First-principles data

RbSc₃Se₄ in P6₃/mmc, #194 was studied in r2SCAN+rVV10, where its net magnetization equals 0.00 μB per atom.